Calculations on Mg3MnO4 in C2/m (-0.75% uniaxial strain along [001]) with PBEsol yield a magnetic moment of 0.0 μB/atom.
With WC, we obtain for eskolaite (Cr2O3) (+2% biaxial strain in the (10-10) plane, other dimensions held) a magnetic moment of 0.0 μB/atom.
With PBEsol, we obtain for Ru3Co in Pmm2, #25 a magnetic moment of 0.1 μB/atom.
Calculations on MoMn3Ge4 in R3, #146 with PBEsol yield a magnetic moment of 0.8 μB/atom.
With r2SCAN+rVV10, we obtain for Fe2PtPd in Pmmm, #47 a magnetic moment of 1.7 μB/atom.
With r2SCAN, we obtain for RbBaVO3 in Cmce, #64 a magnetic moment of 0.0 μB/atom.
With PBE, we obtain for Ru3IrCo3 in P3m1, #156 (-3% uniaxial strain along [0001], other dimensions held) a magnetic moment of 0.6 μB/atom.
Calculations on AgCrTe2 in R3m with PBE+rVV10L+U yield a magnetic moment of 0.8 μB/atom.